Simulation summary

formula, case, method, remark, shortest bond length Hf-O [Å], longest bond length Hf-O [Å], bond length Hf-S (to the adsorbate) [Å]
clean m-HfO2(001), "surface Hf atom (bonded to 4 O, and to S of the adsorbate; 0.8 Å below the adsorbate-free surface's top heavy atom) beside reacted H2S (split into SH (on Hf) and H (on O)), surface coverage 0.95 nm⁻²", r²SCAN+rVV10, "the surface is metastable, as it has a lower form; other products may be lower", 1.91, 2.17, 2.51